First-principles data

We ran HSE06 hybrid DFT on holes trapped by the film itself in amorphous Ta2O5 (remark: this method missed its lab check; a learned potential made the glass) and found that its std. dev. over sites, vertical level vs. VBM, +1 → 0 is 0.16 eV. We ran HSE06 hybrid DFT on Pt substituting for Hf (Pt_Hf) in a-Hf33.33O66.67 (remark: this method missed its lab check; a learned potential made the glass; only 3 of 6 sites gave a value) and found that its std. dev. over sites, vertical level vs. VBM, -2 → -3 is 0.41 eV.